DFT results

clean α-Al2O3(0001) surface, band of the Al-O stretch of O bonded to three Al and Hf (mixed with the Hf-O stretch of O bonded to Al and Hf; symmetric Hf-O stretch of O bonded to three Al and Hf; one mode per cell) at the reacting site after the step HfCl3* → HfCl2* + Cl* (earlier: HfCl4 dissociates at its bond to Cl), A_cell = 1.4 nm²
functional: PBEsol
remark: other bonds also changed, which the equation doesn't show; the product may have lower forms
mean length of the stretching bonds: 1.860 Å